{"compound": "gallium zinc oxide (amorphous, 2 Ga per 1 Zn)", "system": "Zn atom (bonded to 4 O; 3.93 Å from the defect) at an O vacancy holding one H (charge +1; as H on metal; the missing O was bonded to 3 Ga; nearest metals Ga at 1.6 Å, Ga at 2.7 Å, Ga at 3.2 Å, Ga at 3.4 Å and Zn at 3.4 Å)", "method": "HSE06 on r2SCAN geometries", "remark": "such values missed their lab check; a learned potential made the glass", "zinc-67 quadrupolar coupling C_Q [MHz]": 19.3}
{"compound": "gallium zinc oxide (amorphous, 1 Ga per 5 Zn)", "system": "Zn atom (bonded to 4 O; 3.98 Å from the defect) at an O vacancy (charge 0; the missing O was bonded to 4 Zn; nearest metals Zn at 1.5 Å, Zn at 1.5 Å, Zn at 1.9 Å, Zn at 2.4 Å and Zn at 3.4 Å)", "method": "LAK on r2SCAN geometries", "remark": "such values missed their lab check; a learned potential made the glass", "zinc-67 quadrupolar coupling C_Q [MHz]": -17.9}